| Crystal | Symmetry | Case | Method | Defect formation enthalpy ΔH$_f$ [eV] |
|---|---|---|---|---|
| Ag$_2$CoSc$_6$ | No. 38 | neutral scandium-site vacancy ($\mathrm{V_{Sc}}$) (site 4 of 4), 27-atom supercell, referenced to the pure elements | PET-MAD-S 1.6 (machine-learned potential) | 1.64 |